{"formula": "Pb2ZrTiO6", "sg": "Pmm2", "case": "+1.5% biaxial strain in the (001) plane, other dimensions held", "xc": "r²SCAN+rVV10", "remark": "doubtful", "average electron effective mass [m₀]": 1.17}